Simulation summary

reaction 3 WOF4(g) + 1/2 chd(g) → W(s) + 2 WF6(g) + 3 CO(g) + 2 H2(g), chd: 1,3-cyclohexadiene by CCSD(T) with measured sublimation enthalpies -> reaction enthalpy ΔH at T = 298 K 4.39 eV
C on Ga's site with added H near the interface of Al2O3 on GaN(0001), 3.3 Å from the Al2O3/Ga-face GaN(0001) interface (interface 1), on the GaN side by r2SCAN (remark: one site in one model; the passivant doesn't stay bonded at the defect; not checked against measurements) -> passivation reaction energy relative to H2 molecules, with the Fermi level at GaN midgap (negative if exothermic) -0.77 eV
non-crystalline In-Ga oxide of metal composition In:Ga = 1:2, In atom (bonded to 6 O; 2.91 Å from the defect) at interstitial H (charge +1; as a hydroxyl; nearest metals Ga at 2.3 Å, Ga at 2.5 Å, Ga at 2.6 Å, In at 2.8 Å and In at 2.9 Å) by r2SCAN (remark: such values missed their lab check, which had only other elements; a learned potential made the glass) -> indium-115 quadrupolar coupling C_Q 192 MHz, quadrupolar asymmetry parameter η_Q 0.83
O_i near the a-ZrO2/a-Al2O3 interface, 4.4 Å inward from interface 2 in amorphous ZrO2, bonded to 2 O + 1 Zr at q = +2 and to 3 Zr at q = -2 by HSE06 (remark: one site in one model; the defect moves or rebonds away from this site; its depth differs with its charge) -> net magnetic moment (spin only) in charge state -2 0.00 μ_B, closest-neighbor bond length of the O atom, to Zr, charge state -2 2.033 Å, net atomic charge on the O atom from IAO population analysis, charge state -2 -0.77 e
MgO(111) hydroxylated to 13.1 bridging OH per nm², band of the Mo-O stretch of O bonded to three Mg and Mo (mixed with the symmetric Mg-O stretch of O bonded to three Mg and Mo; skeletal bend at Mg bonded to six O; one mode per cell) at the reacting site after the step O-H* + MoO2Cl2 → O-MoO2Cl* + HCl, supercell cross-section 0.9 nm² by r2SCAN+rVV10 (remark: the product may have lower forms) -> mean bond distance of the stretching bonds 1.851 Å, k_∥ (Cartesian, interatomic, along the bond) 22.1 eV/Å², portion of the band attributable to the stated motion 40 %
α-cristobalite SiO2(101) slab with single (Q3) silanols at a coverage of 4.9 nm⁻², C atom (in a molecule with no bond to the surface; bonded to 3 H and N; one of 2 alike) of intact adsorbed Me2NNH2, 0.61 nm⁻² coverage by r2SCAN ΔSCF on r2SCAN+rVV10 geometries (remark: not checked against measurements) -> core-level C 1s binding-energy shift (relative to C bonded to 3 H and N in gaseous Me2NNH2, a mean over 2 such atoms) 0.56 eV, initial-state part of the C 1s shift (relative to C bonded to 3 H and N in gaseous Me2NNH2, a mean over 2 such atoms) 1.19 eV, final-state (screening) part of the C 1s shift (relative to C bonded to 3 H and N in gaseous Me2NNH2, a mean over 2 such atoms) -0.63 eV
wurtzite aluminum nitride, complex of Al-site Zn and Al-site Y, charge +1, spin 1, about C1 symmetry, nucleus: Al with 4 N at 1.87 to 1.91 Å, 4.34 Å from the atom with the most spin by DD-PBE0 on HSE06 geometries -> quadrupole coupling constant C_Q(²⁷Al) 5.06 MHz, Voronoi atomic spin population ρ -0.003 electrons
atomic N adsorbed as a layer on the Si-terminated (10-12) face of NbSi2, θ_N = 4.9 atoms/nm² by rev-vdW-DF2 (remark: this method missed its lab check on pure metals) -> layer adsorption energy per N atom, referenced to NH3(g) minus 3/2 H2(g), exothermic negative -0.25 eV
initially unpassivated palladium (111) surface with chlorine adsorbed to an areal density of 3.8 atoms/nm², reaction Cl(g) → Cl(surface), 0.79 nm^2 surface supercell by rev-vdW-DF2//r2SCAN+rVV10 (remark: r2SCAN+rVV10 missed its lab check; its electronic state is in doubt; r2SCAN+rVV10's magnetism here may be an artefact) -> average ΔE of reaction over the coverage range from zero to the present coverage -3.22 eV
sphalerite zinc telluride, Te vacancy, overall spin moment 0 μB when the defect charge is +2, 1 μB when it is +1 by HISS (remark: one charge is never the lowest (negative U); such values missed their lab check) -> E_em for electron capture at q = +2 (vertical, if radiative) 0.28 eV, optical ionization energy (vertical) for electron detrapping from charge +1 1.83 eV, E_em for hole capture at q = +1 (vertical, if radiative) 0.80 eV, E_opt (vertical), hole photoionization to the valence band from charge +2 2.35 eV
α-alumina, complex of O-site N and O-site F, +1 charge state, S = 1/2, symmetry close to C1 by HSE06 -> combined contribution of all aluminum atoms to the net spin magnetisation 0.03 electrons, combined contribution of all fluorine atoms to the net spin magnetisation 0.00 electrons, combined contribution of all nitrogen atoms to the net spin magnetisation 0.81 electrons, combined contribution of all oxygen atoms to the net spin magnetisation 0.15 electrons
V_As close to the interface of Al2O3 and As-terminated GaAs(001), 3.6 Å into the GaAs from interface 1, the upper As-terminated (001) face of GaAs against Al2O3, at a site bonded to 4 Ga by HSE06 (remark: one site in one model; the defect moves or rebonds away from this site; not converged with the cell's size; this method missed its lab check) -> thermodynamic charge transition level ε(-1/-3) referenced to the GaAs valence band maximum 1.11 eV, CTL (-1/-3) depth below the GaAs CBM 0.14 eV, E(-1/-3) − E_V, with E_V of amorphous Al2O3 5.07 eV, depth of the (-1/-3) defect level below the conduction band edge of amorphous Al2O3 0.37 eV
isolated W adatom on Rh(111) covered with 0.25 ML of C by PBEsol (remark: the same calculation in r2SCAN+rVV10 missed its lab check on metal adatoms; the adatom is metastable, as it's lower once it enters or rearranges the surface; the added element's arrangement is assumed) -> E_ads (vs. isolated atom, negative = bound) -8.886 eV
interstitial Rh in amorphous MgAl2O4, q = +3, midgap Fermi level, mean over the most stable site in each supercell by r2SCAN+rVV10 on r2SCAN geometries (remark: not checked against measurements; a learned potential made the glass) -> solution energy relative to bulk Rh 4.89 eV, E_sol (ref. free Rh atom) -0.89 eV
Si3N4 on the polar faces of GaN, N atom (bonded to 2 Si at 1.65 to 1.66 Å with an angle of 142°; 3.3 Å from the defect's centre; 2.1 Å into the amorphous Si3N4 from the interface at the N face (000-1) of GaN) at an N vacancy (charge +1; 5.3 Å into the amorphous Si3N4 from the interface at the N face (000-1) of GaN) in a stack by r2SCAN ΔSCF on HSE06 geometries (remark: atoms' shifts narrowly missed their lab check; one small model of the interface; includes a wider rearrangement of the stack; atoms move off their sites; a bond of the stack has broken; includes this model's interface dipole) -> N 1s binding energy shift referenced to the average in the interior of defect-free GaN -1.50 eV
Si dangling bond (backed by two Si and one O) with added Br near the interface of SiO2 on Si0.75Ge0.25(001) strained to Si, located in Si0.75Ge0.25, interface 2 at a distance of 0.8 Å by HSE06 (remark: one site in one model) -> net magnetic moment (spin only) in charge state 0 0.00 μ_B, closest-neighbor bond length of the Br atom, to Si, charge state 0 2.210 Å, net atomic charge on the Br atom from IAO population analysis, charge state 0 -0.18 e
zirconium disilicide (space group Cmcm), one C atom captured by the Zr monovacancy, C coordinated by 3 Si and 1 Zr, vacancy formation energy included, C from CH4 releasing H2, removed Zr referenced to elemental Zr by r2SCAN+rVV10 on rescaled r2SCAN geometries (remark: not checked against measurements) -> dissolution energy neglecting zero-point vibrations 6.43 eV, ΔE_sol (with r2SCAN ZPE correction) 5.88 eV
HZO (space group Pc), complex of an O vacancy and Hf-site La, polar orthorhombic phase, Hf and Zr in alternate (001) planes, charge -2, spin 1/2, on the O site with 2 Hf and 1 Zr at a mean 2.11 Å, about C1 symmetry, nucleus: Zr with 7 O at 2.00 to 2.29 Å, with the most spin by HSE06 (remark: hardly checked against measurements for such a metal; much of the isotropic part may be the PAW potential's error; the isotropic part is numerically unsure by about 3 MHz; the orbital term is left out, and may be large; the isotropic part lacks core polarization) -> smallest-magnitude principal value of the ⁹¹Zr hyperfine tensor 4.28 MHz, ⁹¹Zr principal hyperfine coupling constant of intermediate magnitude 33.8 MHz, ⁹¹Zr principal hyperfine coupling constant of largest magnitude 37.5 MHz
bare rutile SnO2(110), surface Sn atom (bonded to 5 O, and to F of the adsorbate; 1.4 Å below the adsorbate-free surface's top heavy atom) beside reacted MoF6 (split into F5Mo (on O and Sn) and F (on Sn)), coverage 0.78 per nm² by HSE06 ΔSCF on r2SCAN+rVV10 geometries (remark: its lab check passed, but had no case like this; its calibration, in a metal, may not carry over; other products may be lower) -> E_B(Sn 3d5/2) (adsorbate-free surface E_vac = 0, calibrated to one experimental line) 493.30 eV
gas-phase protolysis Ru(dmpd)2 + N2H4 → Ru(NH2NH)(dmpd) + Hdmpd, Hdmpd: 2,4-dimethyl-1,3-pentadiene, dmpd: 2,4-dimethylpentadienyl by PBE0-D3(BJ)//ωB97X-D3(BJ) (remark: the same calculation in ωB97M-V missed its lab check on transition metals' reaction enthalpies) -> 298 K reaction enthalpy 117.6 kJ mol⁻¹
reaction Hf(MeCp)(NH)* → Hf(MeCp)N* + H* on Hf/N-terminated HfN(100) by RPBE//rev-vdW-DF2 (remark: this method puts whole depositions too far uphill) -> reaction energy with each species adsorbed separately 0.49 eV
carbon on the oxygen site with added hydrogen near the interface of a-SiO2 on a-InGaZnO4, in the amorphous InGaZnO4, 1.7 Å away from interface 1 by TASK (remark: one site in one model; a metastable level in HSE06; the passivant doesn't stay bonded at the defect; includes a wider rearrangement of the stack; an unsure charge correction; the same calculation in HSE06 missed its lab check) -> E(+4/+3) − E_V, with E_V of amorphous InGaZnO4 0.93 eV
bare wurtzite ZnO(10-10), reaction NH3 → NH2* + H* (dissociative adsorption), slab area 1.34 nm² per cell by RPBE//r2SCAN+rVV10 (remark: not checked against measurements) -> initial-state adsorption energy ΔE_ads (negative if energetically favourable) -0.94 eV, energy change on forming the product from the separated reactants -0.20 eV, reaction energy referenced to the separated reactants, for the most favorable site found -0.80 eV
gas-phase ion-pair formation e⁻ + Fe(CO)3(thf) → Fe(CO)2(thf)⁻ + CO⁺ + e⁻, thf: tetrahydrofuran by PBE0-D3(BJ)//ωB97X-D3(BJ) (remark: not checked against measurements; a ground state's spin is unsure) -> reaction threshold energy from thermochemistry at 0 K 15.30 eV
amorphous In-Ga-Zn oxide (In:Ga:Zn = 3:1:1), Ga atom (bonded to 4 O; 3.98 Å from the defect) at an O vacancy with one H 3.4 Å away (charge -1; as H on metal; the missing O was bonded to 2 In, 1 Ga and 1 Zn; the metals nearest to the vacant site are In at 1.9 Å, In at 1.9 Å, In at 2.5 Å, Zn at 2.5 Å and Ga at 3.3 Å) by r2SCAN (remark: not checked against measurements; a learned potential made the glass; metals trap two of the electrons, and in HSE06 such forms are almost never as stable as charge +1; without the cell's charged background, about 0.2 eV higher per unit of positive charge; with the core hole its sign may differ) -> Ga 1s binding energy shift in the initial-state approximation, relative to the Ga mean in the pristine film -0.21 eV, initial-state Ga 1s core-level shift (CLS) from the same atom's binding energy in the pristine structure -0.13 eV
reaction SiCl* + H* → HCl* + Si* on Si/Ti-terminated Ti5Si3(0001) by rev-vdW-DF2 (remark: not checked against measurements; the program warned about an electronic state) -> reaction energy with each species adsorbed separately 2.22 eV
non-crystalline Ga-Zn oxide of metal composition Ga:Zn = 1:1, O atom (bonded to 1 Ga and 3 Zn; 3.13 Å from the defect) at an O vacancy holding two H (charge +2; as one H on metal and a hydroxyl; the missing O was bonded to 2 Ga and 1 Zn; nearest metals Ga at 1.7 Å, Ga at 1.9 Å, Zn at 2.3 Å, Zn at 2.7 Å and Ga at 3.4 Å) by r2SCAN (remark: not checked against measurements; a learned potential made the glass; without the cell's charged background, about 0.2 eV higher per unit of positive charge; with the core hole its sign may differ) -> O 1s binding energy shift in the initial-state approximation, relative to the O mean in the pristine film 0.50 eV, initial-state O 1s core-level shift (CLS) from the same atom's binding energy in the pristine structure 0.09 eV
La2O3 (0001) facet (hexagonal phase, hydroxylated with OH, rearranged) after an areal HCl uptake of 5.0 nm⁻², removal of one surface atom as LaCl3(g), 1.20 nm^2 surface supercell by HSE06//r2SCAN+rVV10 (remark: not checked against measurements; a rebuilt layer, which a real surface needn't reach; an upper bound) -> energy cost of removal at the easiest site found, with any ligands abstracted from the surface 5.12 eV
reaction Ni(EtCp)2* → Ni(cyclo[C(CHCH3)CHCHCHCH])(EtCp)* + H* on Ni-terminated δ-Ni2Si(100) (axes b < a < c) by harmonic transition-state theory on RPBE//rev-vdW-DF2 (remark: an adsorbate's ring lies on the surface, and has nearly left its metal) -> log10 of the site-normalized backward rate constant in s⁻¹ at unit coverages, 300 °C -2.5
gaseous VH3, name: vanadium trihydride by binary-encounter-Bethe (BEB) theory on G0W0 levels//ωB97X-D3(BJ) (remark: not checked against measurements) -> electron-impact ionisation rate coefficient for Maxwellian electrons at kT = 2 eV 2.1e-16 m³/s, electron-impact ionisation rate coefficient for Maxwellian electrons at kT = 3 eV 1.7e-15 m³/s, electron-impact ionisation rate coefficient for Maxwellian electrons at kT = 5 eV 1e-14 m³/s, electron-impact ionisation rate coefficient for Maxwellian electrons at kT = 10 eV 4.8e-14 m³/s
zircon-type ZrSiO4, complex of a Zr vacancy and Si-site P, charge -1, C1 symmetry, local vibrational mode: the 2nd highest of 3 found about its light atoms, mainly a stretch of Si-O, in a phonon gap by r2SCAN (remark: its lab check passed, but had no case like this) -> harmonic frequency 771 cm⁻¹, harmonic frequency ω with the defect oxygen atom labeled as ¹⁸O instead of ¹⁶O 746 cm⁻¹, ω_harm (²⁸Si → ³⁰Si at one Si 1.71 Å from defect O) 764 cm⁻¹
rhombohedral lanthanum aluminate, complex of Al-site Mg and La-site Ca, charge 0, atom: Mg with 6 O at 1.96 to 2.14 Å, part of the defect by PBEsol ΔSCF on r2SCAN geometries (remark: such values missed their lab check, which had only other elements; the frozen core may make Mg's shifts 10 to 20% too large) -> ΔE_B(Mg 2p) relative to Mg_Al (q = -1) 0.41 eV